optPBE-vdW predicts that Zr4PdAg in Cmmm has a density of states within about 0.2 eV of the Fermi level of 0.531 states/eV per atom.

HSE12s predicts that FeSn4 in I4/mmm has a calculated band gap of 0.0 eV.

SevenNet-l3i5+D3(BJ) (machine-learned potential) gives wurtzite beryllium sulphide in P63mc (remark: without LO-TO splitting) a top optical phonon of 572 cm-1.

PET-MAD-S 1.6+D3(BJ) (machine-learned potential) predicts that bismuth selenobromide in P21/m has an energy of formation of -0.7 eV/atom.

r2SCAN gives BeCd3S4 in P-43m a lattice constant a of 5.615 Å, a density of 4.450 g/cm³, a mean distance to the nearest neighbour of 2.298 Å, a shortest distance from Cd to its first shell of neighbours of 2.537 Å and a longest distance from Cd to its first shell of neighbours of 2.537 Å.

PBEsol gives SrB2C2 in I4/mcm (remark: doubtful: the gap is so narrow that the bands may be inverted) a mean electron mass of 0.79 m_e.

HSE06 gives ScInS2 in R3m (-3.6% biaxial strain in the (0001) plane) a lattice constant a of 3.599 Å, a lattice constant c of 22.97 Å, a density of 4.329 g/cm³, a mean distance to the nearest neighbour of 2.693 Å, a shortest distance from S to its first shell of neighbours of 2.556 Å and a longest distance from S to its first shell of neighbours of 2.556 Å.

AM05 predicts that MnZn12 in Im-3 has a net moment of 0.2 μB/atom.

MACE-MPA-0+D3(BJ) (machine-learned potential) predicts that Sn3S4Se2 in P3m1 has a volume of 24 Å³/atom.

PBEsol0 gives ordered Mg0.25Zn0.75Se0.5Te0.5 in P3m1 ((0001) plane strained biaxially by -3.6%, remaining dimensions unchanged) a calculated band gap of 2.3 eV.

r2SCAN predicts that ordered InPSTe2.5Se0.5 in P1 (remark: doubtful) has a mean electronic relative permittivity of 8.150 and a long-wavelength refractive index (mean over directions) of 2.855.

optPBE-vdW predicts that Ga4Al2AsP5 in Cm has a mean electron mass of 0.21 m_e.

WC predicts that LuCuIn3 in I4mm has a density of states within about 0.2 eV of the Fermi level of 0.258 states/eV per atom.

HSE03 predicts that LaFeGa5 in P4/mmm (remark: not the ground state; doubtful) has a volume of 19 Å³/atom.

PET-OMat-S (machine-learned potential) gives Hf2CuIn in P4/mmm an energy of formation of -0.1 eV/atom.

PBEsol gives CuZn2AlS4 in I-4 a mean electron mass of 0.19 m_e.

MGGAC gives chalcopyrite-type zinc silicon phosphide ((100) plane strained biaxially by +2%, remaining dimensions unchanged) a calculated smallest direct gap of 2.115 eV. As measured, unstrained ZnSiP2 (chalcopyrite, I-42d) has a smallest direct gap of 2.98 eV (A transition, pseudodirect material).

r2SCANh gives Hg3Zn3Se4Te2 in Cm a calculated band gap of 0.8 eV.

PBEsol predicts that ordered Zn0.25Cd0.25Hg0.5Te in P-42m has a bulk modulus of 43 GPa.

BEEF-vdW gives InAl3As4 in Amm2 a calculated smallest direct gap of 0.971 eV.

r2SCAN gives antiperovskite Mn4N in Pm-3m (at 3 GPa) a net moment of 2.8 μB/atom. When Mn4N (Pm-3m) at ambient pressure is measured, the saturation moment per atom is 0.2 μB.

SCAN gives Cs2RbTlF4 in P2/m (remark: doubtful: it includes the strain energy of another functional's geometry) an energy of formation of -2.6 eV/atom.

HSE06 predicts that PdRh2Ga3 in P4/mmm has a lowest optical phonon at the zone centre (negative if imaginary) of 56.54 cm⁻¹.

rigid-ion Morse (force field) gives NaCl-type barium monoxide ((001) biaxial strain, ε = -1%) an energy relative to the unstrained cell of 2.040 meV/atom and a mean in-plane stress, positive in tension of -1.615 GPa.